When F on O's site next to F on O's site in α-quartz SiO2 (P3221) (charge -1, spin 1/2, about C1 symmetry, nucleus: O with 2 Si at 1.60 to 1.61 Å, 3.31 Å from the atom with the most spin) is calculated with DFT-HSE06 (remark: this charge is never the stable one), the Fermi contact hyperfine coupling a_iso of ¹⁷O is -25.1 MHz, the b(¹⁷O) in A∥ = a + 2b is -2.07 MHz, the C_Q(¹⁷O) is -5.74 MHz, the quadrupolar asymmetry parameter η_Q is 0.03, the spin density integrated over the atom's Voronoi cell is 0.040 electrons and the N_s↑ − N_s↓ in the atom's PAW sphere is 0.003 electrons.
We ran DD-PBE0 on HSE06 geometries on a defect pair of a substitutional N impurity at the O site and a missing O atom in ferroelectric orthorhombic HfO2 (charge 0, spin 1/2, on the O site with 3 Hf at a mean 2.10 Å and the O site with 4 Hf at a mean 2.18 Å, about C1 symmetry, nucleus: O with 4 Hf at 2.13 to 2.29 Å, 2.13 Å from the atom with the most spin) (remark: the electron may be partly the host's own) and found that its Fermi contact hyperfine coupling a_iso of ¹⁷O is -14.0 MHz, its b(¹⁷O) in A∥ = a + 2b is -2.09 MHz, its C_Q(¹⁷O) is -1.16 MHz and its spin density integrated over the atom's Voronoi cell is 0.014 electrons.